Simulation summary

When the etch step (*Si)2(*SiH)SiF + HF(g) + H2O(g) → (*Si)(*SiH)SiF2 + *SiH + H2O(g) (HF breaking the Si-Si back bond, with H2O as the proton's relay; doped with P; P in place of a subsurface Si, two bonds from the site) on Si(100)-2×1 with the dangling bond of every dimer atom saturated by one H (1.18 nm² surface cell) is calculated with rev-vdW-DF2//r2SCAN+rVV10 (remark: not checked against measurements; a better way to the gas may need less; for very heavy doping, and the dopant's effect is uncertain by about 0.1 eV), the desorption energy of the gas-phase product is 0.37 eV.
We ran r²SCAN on an In atom (bonded to 6 O; 2.53 Å from the defect) at interstitial H (charge +1; as a hydroxyl; nearest metals Zn at 2.3 Å, In at 2.5 Å, In at 2.6 Å, In at 2.8 Å and In at 2.9 Å) in non-crystalline In-Zn oxide of metal composition In:Zn = 1:2 (remark: such values missed their lab check, which had only other elements; a learned potential made the glass) and found that its ¹¹⁵In NMR quadrupolar coupling parameter C_Q is -201 MHz and its η (EFG) is 0.67.
When an N atom (in H3N2; bonded to H and N, and to 2 Al of the surface) of the adsorbed product of the step N2H4 → NHNH2* + H* (N2H4 dissociates at a bond to H) on adsorbate-free Al(111) (adsorption density 0.91 nm⁻²) is calculated with r2SCAN ΔSCF on r2SCAN+rVV10 geometries (remark: its lab check passed, but had no case like this; the product may have lower forms), the N 1s binding energy (referenced to the Fermi level, calibrated to one measured line) is 399.95 eV.
We ran LDA on Sn-substituted Pca2₁ Hf0.5Zr0.5O2, 6.25% of cation sites ((001) thin film, +2% epitaxial strain, one Hf15Zr15Sn2O64 SQS supercell, lowest unconstrained path found for ferroelectric switching of 32 f.u.) (remark: not checked against measurements; the path passes a structure below both polar states; its saddle is one of uniform reversal) and found that its ferroelectric switching barrier is 17.6 meV per formula unit.
When a substitutional niobium impurity at the silicon site in zinc blende Si0.5Ge0.5 (F-43m, cubic) (an ordered alloy, charge -1, spin 1, about Td symmetry, nucleus: Si with 4 Ge at 2.40 Å, 6.79 Å from the atom with the most spin, mean of 12 alike, the higher in isotropic coupling's size of 2 such) is calculated with DD-PBE0 on HSE06 geometries (remark: the isotropic part lacks core polarization), the ²⁹Si isotropic hyperfine coupling constant is 0.61 MHz and the axial component b of the ²⁹Si hyperfine tensor (A∥ = a + 2b) is 0.05 MHz.
When the band of the Si-O stretch of OH bonded to Ru and Si (mixed with the Si-O stretch of OH bonded to Si; one mode per cell) at the reacting site before the step O-H* + O-Ru(C5H5)* → (O)2Ru* + CpH (earlier: RuCp2 binds at O-H and loses Cp as CpH) on amorphous SiO2 with 4.1 OH per nm² (1.5 nm² cell) is calculated with GGA-PBEsol (remark: one small patch, and a learned potential made the glass), the mean length of the bonds involved in the stretch is 1.647 angstrom.
When the reaction Ru(C6H6)(chd)* → Ru(cyclo[CH2CHCHCHCHCH])(C6H6)* + H* on Al-terminated RuAl(100) precovered with 16.1 H per nm² (1.61 nm² cell, chd: 1,3-cyclohexadiene) is calculated with r2SCAN+rVV10//rev-vdW-DF2 (remark: the same calculation in rev-vdW-DF2 missed its lab check on clean surfaces' barriers; DFT didn't follow the whole path), the activation energy from the adsorbed reactant is 2.12 eV.
We ran transition-state theory with Eckart tunneling on ωB97M-V//ωB97X-D3(BJ) on the gas-phase protolysis TiBr3Cl + HCl → TiBr2Cl2 + HBr (remark: this method missed its lab check on rates) and found that its decadic logarithm of the reaction rate constant in cm³ per molecule per second at 100 °C in the high-pressure limit is -21.5, its decadic logarithm of the reaction rate constant in cm³ per molecule per second at 200 °C in the high-pressure limit is -19.6, its decadic logarithm of the reaction rate constant in cm³ per molecule per second at 300 °C in the high-pressure limit is -18.3 and its decadic logarithm of the reaction rate constant in cm³ per molecule per second at 400 °C in the high-pressure limit is -17.3.
We ran PBEsol (partly with r2SCAN force constants) + T-matrix and Boltzmann transport on Ag on Zn's site in wurtzite ZnO (P63mc) (charge -1, no free-carrier scattering, 1e20 defects/cm³, averaged over directions) (remark: the same calculation in r2SCAN missed its lab check on dopants that give free carriers; the defect's scattering is probably a little low; rough, as an atom is too loosely held to be harmonic) and found that its lattice thermal conductivity at 300 K with a boundary scattering length of 20 nm is 8.42 W m-1 K-1, its lattice thermal conductivity at 300 K with a boundary scattering length of 100 nm is 14.5 W m-1 K-1 and its lattice thermal conductivity at 300 K with a boundary scattering length of 1000 nm is 20.2 W m-1 K-1.
We ran DD-r2SCAN on a substitutional potassium impurity at the aluminum site in AlN (overall spin moment 1 μB when the defect charge is +1, 0 μB when it is 0) (remark: the spin is unsure; may be a broken-symmetry spin state) and found that its offset ΔQ of the potential energy curve minima for charge states +1 and 0 is 1.92 amu^½ Å and its largest atom displacement on changing charge state, +1/0 is 0.20 angstrom.
We ran PBE0-D3(BJ)/SMD//B3LYP-D4 on B-O bond cleavage in B(OH)2-OSi(OH)3 (a borosilicate glass cluster model) by F⁻ in aqueous solution (associative attack at 1 molar etchant, with 2 more water molecules included explicitly) (remark: this method missed its lab check) and found that its complexation free energy at 25 °C (reactant complex minus separated reactants) is -14.7 kJ/mol, its ΔG_TS1 relative to the sum of the isolated reactants (B–F bond making, T = 25 °C) is 19.2 kJ/mol, its free energy of the adduct intermediate relative to the isolated reactants at 25 °C is -13.1 kJ/mol, its relative free energy of TS2 at 25 °C (B-O cleavage, separated reactants taken as zero) is 59.8 kJ/mol and its relative free energy of the product complex (PC) at 25 °C, with the sum of the isolated reactants set to zero is -10.2 kJ/mol.
When a surface O atom (bonded to 3 La, and to C of the adsorbate; 0.4 Å above the adsorbate-free surface's top heavy atom) beside intact adsorbed hexafluoroacetylacetone (enol) on hexagonal La2O3 with a bare (0001) surface (adsorption density 0.83 nm⁻²) is calculated with PBEsol ΔSCF on r2SCAN+rVV10 geometries (remark: its lab check passed, but had no case like this; a little less sure, as it converged slowly), the O 1s BE (vs. E_vac of the adsorbate-free surface, one-point calibration to experiment) is 535.80 eV.